DFT results

InGa2As3 (Cm), neutral In vacancy, 30-atom cell by DFT-LDA → average displacement of first-nearest-neighbor atoms away from the defect site -0.388 angstrom, maximum change in position of a host atom 0.483 angstrom
trigonal CsAlMo₂O₈ (P3̄m1), Vac_O[0] (4-fold site), 36 atoms/cell by DFT (PBEsol) → average displacement of first-nearest-neighbor atoms away from the defect site 0.261 angstrom, maximum change in position of a host atom 0.261 angstrom
cubic Na₃LiI₄ (P4̄3m), Vac_Li[0], 32 atoms/cell by DFT (PBE) → average displacement of first-nearest-neighbor atoms away from the defect site 0.059 angstrom, maximum change in position of a host atom 0.059 angstrom
CaCuP (P63/mmc), neutral P vacancy, 24-atom cell by DFT (PBEsol) → average displacement of first-nearest-neighbor atoms away from the defect site 0.116 angstrom, maximum change in position of a host atom 0.116 angstrom
orthorhombic Ta₂F (Fmmm), Vac_Ta[0], 36 atoms/cell by r2SCAN meta-GGA → average displacement of first-nearest-neighbor atoms away from the defect site 0.112 angstrom, maximum change in position of a host atom 0.381 angstrom
alpha-Si3N4 (P31c), neutral N vacancy (site 4 of 4), 28-atom cell by DFT (PBEsol) → average displacement of first-nearest-neighbor atoms away from the defect site -0.090 angstrom, maximum change in position of a host atom 0.091 angstrom
MoNbN2 (P-6m2), neutral Nb vacancy, 36-atom cell by DFT (PBE) → average displacement of first-nearest-neighbor atoms away from the defect site 0.101 angstrom, maximum change in position of a host atom 0.108 angstrom
ZnLa2TiO6 (R-3), neutral O vacancy, 30-atom cell by DFT (PBE) → average displacement of first-nearest-neighbor atoms away from the defect site -0.175 angstrom, maximum change in position of a host atom 0.652 angstrom
tetragonal Sc₂AsPO₈ (I4̄m2), Vac_O[0] (next to 1 P), 48 atoms/cell by DFT (PBE) → average displacement of first-nearest-neighbor atoms away from the defect site -0.136 angstrom, maximum change in position of a host atom 0.139 angstrom
NbMoB4 (P6/mmm), neutral Mo-on-Nb antisite, 24-atom cell by DFT (PBEsol) → average displacement of first-nearest-neighbor atoms away from the defect site -0.006 angstrom, maximum change in position of a host atom 0.007 angstrom
tetragonal Li₃AgBe₄P₄ (I4mm), Be_P[0] (site 3 of 3), 24 atoms/cell by DFT (PBE) → average displacement of first-nearest-neighbor atoms away from the defect site 0.005 angstrom, maximum change in position of a host atom 0.535 angstrom
La2FeAlO6 (R-3), neutral Al vacancy, 40-atom cell by DFT (PBEsol) → average displacement of first-nearest-neighbor atoms away from the defect site 0.175 angstrom, maximum change in position of a host atom 0.249 angstrom
tetragonal NbCo₂Al (P4/mmm), Al_Nb[0], 32 atoms/cell by DFT (PBE) → average displacement of first-nearest-neighbor atoms away from the defect site -0.030 angstrom, maximum change in position of a host atom 0.041 angstrom
tetragonal ZrTaC₂ (P4/mmm), Zr_Ta[0], 32 atoms/cell by DFT (PBE) → average displacement of first-nearest-neighbor atoms away from the defect site 0.050 angstrom, maximum change in position of a host atom 0.056 angstrom
tetragonal WO₃ (P4/nmm), Vac_W[0], 32 atoms/cell by DFT (PBE) → average displacement of first-nearest-neighbor atoms away from the defect site 0.051 angstrom, maximum change in position of a host atom 0.279 angstrom
monoclinic HfZr₂N₃ (P2/m), Vac_Zr[0] (site 2 of 3), 24 atoms/cell by DFT (PBE) → average displacement of first-nearest-neighbor atoms away from the defect site 0.083 angstrom, maximum change in position of a host atom 0.086 angstrom
cubic Sc₂ZnAl (Fm3̄m), Vac_Sc[0], 32 atoms/cell by DFT (PBEsol) → average displacement of first-nearest-neighbor atoms away from the defect site -0.191 angstrom, maximum change in position of a host atom 0.193 angstrom
WSSe (P3m1), neutral Se-on-S antisite (site 3 of 4), 36-atom cell by PBE+D3(BJ) → average displacement of first-nearest-neighbor atoms away from the defect site 0.041 angstrom, maximum change in position of a host atom 0.048 angstrom
hexagonal Cu₃Ge (P6̄m2), Vac_Cu[0] (next to 12 Cu), 36 atoms/cell by DFT (PBEsol) → average displacement of first-nearest-neighbor atoms away from the defect site -0.020 angstrom, maximum change in position of a host atom 0.063 angstrom
trigonal NbSiC₂ (P3m1), Vac_Nb[0] (site 1 of 2), 32 atoms/cell by DFT-LDA → average displacement of first-nearest-neighbor atoms away from the defect site 0.093 angstrom, maximum change in position of a host atom 0.110 angstrom
trigonal GaAlSb₂ (P3m1), Sb_Ga[0], 36 atoms/cell by DFT (PBEsol) → average displacement of first-nearest-neighbor atoms away from the defect site 0.252 angstrom, maximum change in position of a host atom 0.265 angstrom
FeB-type HfSi, Vac_Hf[0], 32 atoms/cell by DFT (PBEsol) → average displacement of first-nearest-neighbor atoms away from the defect site -0.083 angstrom, maximum change in position of a host atom 0.118 angstrom
orthorhombic Zr₂HfSiO₈ (Cmm2), Vac_Zr[0] (site 2 of 2), 24 atoms/cell by DFT (PBE) → average displacement of first-nearest-neighbor atoms away from the defect site 0.148 angstrom, maximum change in position of a host atom 0.214 angstrom
tetragonal LaIrGe₃ (I4mm), Ir_Ge[0] (4-fold site), 25 atoms/cell by DFT (PBE) → average displacement of first-nearest-neighbor atoms away from the defect site -0.043 angstrom, maximum change in position of a host atom 0.189 angstrom
trigonal NbW₂MoS₈ (P3m1), Vac_S[0] (site 8 of 8), 36 atoms/cell by PBE+D3(BJ) → average displacement of first-nearest-neighbor atoms away from the defect site 0.004 angstrom, maximum change in position of a host atom 0.093 angstrom
tetragonal Li₂BaTa₂O₇ (I4/mmm), Vac_Ta[0], 24 atoms/cell by DFT (PBEsol) → average displacement of first-nearest-neighbor atoms away from the defect site 0.091 angstrom, maximum change in position of a host atom 0.240 angstrom
Al8As7Sb (Pm), neutral Sb-on-As antisite (site 6 of 7), 32-atom cell by r2SCAN meta-GGA → average displacement of first-nearest-neighbor atoms away from the defect site 0.142 angstrom, maximum change in position of a host atom 0.157 angstrom
rhombohedral GeSe (R3m), Vac_Ge[0], 32 atoms/cell by rev-vdW-DF2 → average displacement of first-nearest-neighbor atoms away from the defect site 0.035 angstrom, maximum change in position of a host atom 0.122 angstrom
orthorhombic TiMo (Cmmm), Vac_Mo[0], 32 atoms/cell by DFT-LDA (remark: doubtful: a label or description may not fit the structure that was computed) → average displacement of first-nearest-neighbor atoms away from the defect site -0.021 angstrom
rhombohedral Cd₃HgSe₄ (R3m), Vac_Hg[0], 32 atoms/cell by DFT (PBEsol) → average displacement of first-nearest-neighbor atoms away from the defect site -0.225 angstrom, maximum change in position of a host atom 0.289 angstrom
trigonal Hf₃Zr₂S₃Se₇ (P3m1), Se_S[0] (site 3 of 3), 45 atoms/cell by r2SCAN+D3(BJ) → average displacement of first-nearest-neighbor atoms away from the defect site 0.045 angstrom, maximum change in position of a host atom 0.051 angstrom
trigonal Mo₂SeTe₃ (P3m1), Vac_Te[0] (site 1 of 3), 24 atoms/cell by r2SCAN+rVV10 → average displacement of first-nearest-neighbor atoms away from the defect site -0.086 angstrom, maximum change in position of a host atom 0.108 angstrom